DFT results

an SnS-type monolayer of SnS, at -4% biaxial strain, relaxed from a polar start by r²SCAN+rVV10 (remark: not checked against measurements) -> lattice constant along the armchair axis 4.162 Å, lattice constant along the zigzag axis 3.806 Å, thickness between its outer atomic planes 3.14 Å, polar displacement of the metals along the armchair axis 0.307 Å, in-plane 2D polarization 289 pC/m, effective charge of a metal atom over its polar displacement 4.7 e
single GeSe sheet adopting the SnS crystal structure, at -2% strain along the zigzag axis with the other axis held, relaxed from a polar start by r²SCAN+rVV10 (remark: not checked against measurements) -> lattice constant along the armchair axis 4.616 Å, lattice constant along the zigzag axis 3.697 Å, thickness between its outer atomic planes 2.59 Å, polar displacement of the metals along the armchair axis 0.566 Å, 2D stress along the armchair axis (positive if tensile) -0.46 N/m, 2D stress along the zigzag axis (positive if tensile) -1.04 N/m
an SnS-type monolayer of GeS, at -1% biaxial strain, relaxed from a polar start by DFT-PBEsol (remark: not checked against measurements) -> lattice constant along the armchair axis 3.991 Å, lattice constant along the zigzag axis 3.699 Å, thickness between its outer atomic planes 2.42 Å, polar displacement of the metals along the armchair axis 0.318 Å, in-plane 2D polarization 359 pC/m, effective charge of a metal atom over its polar displacement 5.2 e
single SnTe sheet adopting the SnS crystal structure, at -4% biaxial strain, relaxed from a polar start by DFT-PBEsol (remark: not checked against measurements; it has no polar well) -> lattice constant along the armchair axis 4.294 Å, lattice constant along the zigzag axis 4.294 Å, thickness between its outer atomic planes 3.31 Å, polar displacement of the metals along the armchair axis 0.000 Å, 2D stress along the armchair axis (positive if tensile) -3.76 N/m, 2D stress along the zigzag axis (positive if tensile) -3.76 N/m